First-principles data

crystal; case; functional; remark; result
amorphous 1:3:6 indium-gallium-zinc oxide; "In atom (neighbours O at 2.04, 2.08, 2.17, 2.20 and 2.25 Å; nearest metal Ga at 3.11 Å; 2.75 Å from the defect) at an O vacancy holding one H (charge 0; as H on metal; the missing O was bonded to 1 In, 2 Ga and 1 Zn; nearest metals Zn at 1.7 Å, Ga at 1.9 Å, Ga at 2.3 Å, In at 2.7 Å and Ga at 3.2 Å)"; LAK on r2SCAN geometries; "not checked against measurements; a learned potential made the glass; it may ionize in a larger cell; the isotropic part lacks core polarization; this form is never the stable one in HSE06"; "isotropic part of the ¹¹⁵In hyperfine tensor 160 MHz; A_min(¹¹⁵In) (hyperfine principal value of smallest magnitude) 158 MHz; principal value of A(¹¹⁵In) with the second-largest magnitude 159 MHz; largest-magnitude principal value of the ¹¹⁵In hyperfine tensor 162 MHz"
amorphous In-Zn oxide (In:Zn = 1:5); "O atom (bonded to 1 In and 3 Zn; 3.20 Å from the defect) at an O vacancy holding two H (charge 0; as two H on metals; the missing O was bonded to 2 In and 2 Zn; nearest metals Zn at 1.9 Å, In at 2.2 Å, In at 2.5 Å, Zn at 2.7 Å and Zn at 3.6 Å)"; LAK on r2SCAN geometries; "such values missed their lab check; a learned potential made the glass; the sign means little, as η is near 1"; ¹⁷O NMR quadrupolar coupling parameter C_Q -1.44 MHz
silylation channel of the gas-phase NiCl2 + Si2Cl6 reaction leading to Ni(SiCl3)Cl + SiCl4; -; PBE0-D3(BJ)//ωB97X-D3(BJ); "not checked against measurements; spin-contaminated"; ΔH‡(298 K) relative to separated reactants on the singlet surface 82.9 kJ mol⁻¹
zircon-type HfSiO4; vacancy–Si defect pair (V_Hf–Si_Hf), most stable configuration of each charge state; HSE06 hybrid DFT; "the supercell may bias an open shell's anisotropy; not checked against measurements"; "CTL (0/-1) referenced to the valence band edge, cell volume changed hydrostatically by -1.5% 1.266 eV; CTL (0/-1) referenced to the valence band edge, cell volume changed hydrostatically by +1.5% 1.216 eV; CTL (0/-1) referenced to the valence band edge, -2% in-plane biaxial strain on (001) 1.290 eV; CTL (0/-1) referenced to the valence band edge, +2% in-plane biaxial strain on (001) 1.158 eV; Fermi level above E_V at which the stable charge state changes between 0 and -1, for the lowest-energy defect orientation at -1% strain under uniaxial stress along [100] 1.259 eV; Fermi level above E_V at which the stable charge state changes between 0 and -1, for the lowest-energy defect orientation at +1% strain under uniaxial stress along [100] 1.231 eV"